Formula, Space group, System, Functional, Computed E_gap [eV], lab value
Hf4 Ir4 Mo3 W1 Zr4, "P-43m, cubic", (001) in-plane biaxial strain of +3%, hybrid DFT (HSE06), 0.00, -
Ca2 O4 Sn1, "Fddd, orthorhombic", with the lattice vectors of Sr2SnO4, hybrid DFT (HSE06), 3.76, unstrained Ca2 O4 Sn1 (Pbam): band gap = 5.05 eV